[r2SCAN molecular dynamics] initially clean Cu(111) with 6.1 Cl atoms added per nm², recoil ejection of CuCl from the surface, kick along the outward normal to the group CuCl as a whole with ligands that it shared with its neighbours, which has 9 Cu-Cu and 2 Cl-Cu bonds to the surface and whose Cu lies 1.86 Å below the highest atom, 0.66 nm² cell at 0 K (remark: this method missed its lab check on differences between elements' cohesive energies; it passes close to another atom; the threshold for a recoil of one of its atoms alone could be quite different): threshold recoil energy Eth = 6.59 eV, ratio of the recoil energy threshold to the removal energy with atoms held fixed = 1.39
[PBEsol] amorphous InGaZnO₄ surface carrying 6.9 × 10¹⁴ OH/cm², band of the bend of OH bonded to two Zn (mixed with the bend of OH bonded to Ga; the higher in wavenumber of 2 such; one mode per cell) at the reacting site before the step O-SiH2(NEt2)* + H2O → O-SiH2(OH)* + HNEt2 (earlier: SiH2(NEt2)2 binds at O-H and loses NEt2 as HNEt2), cell covering 1.2 square nanometres (remark: not checked against measurements; one small patch, and a learned potential made the glass; rough, from few k-points): absolute IR intensity A per cell (E ∥ surface, both directions summed) = 290 km/mol
[LDA] wurtzite Zn0.67Mg0.33O with Zr on 2.08% of the cation sites and compensating vacancies on 2.08% of the cation sites, stress-free, one quasi-random Zn30Mg16ZrO48 cell, uniform polarization reversal through the layered hexagonal structure (remark: the same calculation in r2SCAN+rVV10 missed its lab check; real films switch at far lower fields): Ec,int from the path's maximum slope, forward direction = 5.7 MV/cm, Ec,int from the path's maximum slope, backward direction = 8.1 MV/cm
[r2SCAN] ZrC (Fm-3m), vacancy-mediated migration of Pd, substitutional on the C site, paired with V_C: Bader charge on Pd at the saddle point = -1.05 e, m_Pd at the TS = 0 μ_B, transition-state relaxation volume = 21.4 Å^3, shortest Pd-C interatomic distance at the saddle point = 2.18 Å, shortest Pd-Zr interatomic distance at the saddle point = 2.52 Å
[rev-vdW-DF2] clean Mo(110), band of the symmetric Mo-N stretch of NH2 bonded to two Mo (one mode per cell) at the reacting site after the step NH3 → NH2* + H* (NH3 dissociates at a bond to H), cell covering 1.1 square nanometres (remark: not checked against measurements; the product may have lower forms): infrared intensity I⊥ (per cell, field perpendicular to the surface plane) = 0.8 km/mol
[r2SCAN ΔSCF on r2SCAN+rVV10 geometries] a-HfO₂ (6.7 F/nm²), O atom (bonded to C, and to Hf of the surface) of intact adsorbed Mo(CO)6, θ = 0.84 nm⁻² (remark: not checked against measurements; one small patch, and a learned potential made the glass; the surface is metastable, as it has a lower form): shift in O 1s binding energy from O bonded to C in gaseous hexacarbonylmolybdenum = -0.01 eV, initial-state part of the O 1s shift (relative to O bonded to C in gaseous hexacarbonylmolybdenum) = 0.99 eV, final-state (screening) part of the O 1s shift (relative to O bonded to C in gaseous hexacarbonylmolybdenum) = -1.00 eV
[r2SCAN+rVV10//rev-vdW-DF2] elementary reaction Ta(CH₃)NCl₂* + H* → TaNCl₂* + CH₄* on ε-TaN(10-11) with N termination (remark: this method puts whole depositions too far uphill): ΔE of reaction with adsorbates at infinite separation = 0.31 eV
[PBE0-D3(BJ) on r2SCAN+rVV10 geometries] hydrogenated amorphous silicon carbonitride (a-SiCN:H, 21 at.% H, Si₄₆N₃₂C₂₆H₂₈ cell), reaction Si-N + H2 → Si-H + H-N of one molecule with one Si-N bond, on average for 3 bonds taken as representative (remark: the same calculation in r2SCAN+rVV10 missed its lab check on reaction energies; the glass is a bond-switching model; this glass's gap and easiest reactions may be those of defects; many such bonds gave no path; at some sites the attacked bond doesn't fully break): ΔEr with respect to the isolated gas molecule and the empty glass host (exothermic if < 0) = 1.11 eV